{"compound": "Pt2S2ClF3", "space_group": "P1", "method": "vdW-DF3-opt1", "formation energy [eV atom⁻¹]": -0.95}
{"compound": "CsLiSnBr4Cl2", "space_group": "C2", "method": "SG4", "remark": "doubtful: it includes the strain energy of another functional's geometry", "formation energy [eV atom⁻¹]": -1.27}
{"compound": "AuAs", "space_group": "Imma", "method": "RPA@r2SCAN", "remark": "doubtful: it includes the strain energy of another functional's geometry", "formation energy [eV atom⁻¹]": 0.11}
{"compound": "TiRhAl2", "space_group": "P4mm", "method": "LAK", "remark": "doubtful: it includes the strain energy of another functional's geometry", "formation energy [eV atom⁻¹]": -0.61}
{"compound": "CaRuRhP2", "space_group": "I-4m2", "method": "DFT-PBEsol", "formation energy [eV atom⁻¹]": -1.02}
{"compound": "CaLa2SnO", "space_group": "P4/mmm", "method": "SevenNet-l3i5 (machine-learned potential)", "formation energy [eV atom⁻¹]": -1.59}
{"compound": "FrLuTe2", "space_group": "P6_3/mmc", "method": "PET-MAD-S 1.6 (machine-learned potential)", "formation energy [eV atom⁻¹]": -1.51}
{"compound": "Ti3AlCN MAX phase", "space_group": "P-3m1", "method": "SCAN+rVV10", "remark": "doubtful: it includes the strain energy of another functional's geometry", "formation energy [eV atom⁻¹]": -1.25}
{"compound": "MoNi2Si2", "space_group": "P4/mbm", "method": "DFT-HSE06", "remark": "doubtful: it includes the strain energy of another functional's geometry", "formation energy [eV atom⁻¹]": -0.47}
{"compound": "BaInBi", "space_group": "P3m1", "method": "DFT-PBEsol", "formation energy [eV atom⁻¹]": -0.61}
{"compound": "Ti3InN", "space_group": "Pm-3m", "method": "WC", "remark": "doubtful: it includes the strain energy of another functional's geometry", "formation energy [eV atom⁻¹]": -1.08}
{"compound": "NaMnSe2", "space_group": "I-4m2", "method": "vdW-DF-cx", "remark": "doubtful: it includes the strain energy of another functional's geometry", "formation energy [eV atom⁻¹]": -0.54}